| Compound | Symmetry | Theory | Formation energy [eV per atom] |
|---|---|---|---|
| Ga2Ru3Mo3 | R3m | PBEsol | -0.11 |